DFT results

Compound, Case, Functional, Remark, In 3d core-level binding energy shift relative to the In average in the defect-free film [eV]
amorphous In-Ga-Zn oxide (In:Ga:Zn = 5:1:6), "In atom (with a share of the trapped electrons; neighbours O at 2.10, 2.11, 2.23 and 2.25 Å; nearest metal In at 2.88 Å; 2.35 Å from the defect) at an O vacancy with one H 2.5 Å away (charge -1; as H on metal; the missing O was bonded to 3 In; the metals nearest to the vacant site are In at 1.9 Å, In at 2.2 Å, In at 2.4 Å, In at 2.5 Å and Ga at 3.6 Å)", LAK ΔSCF on r²SCAN geometries, "not checked against measurements; a learned potential made the glass; it may ionize in a larger cell; metals trap two of the electrons, and in HSE06 such forms are almost never as stable as charge +1; includes a lasting rearrangement of the glass; without the cell's charged background, about 0.2 eV higher per unit of positive charge", -0.17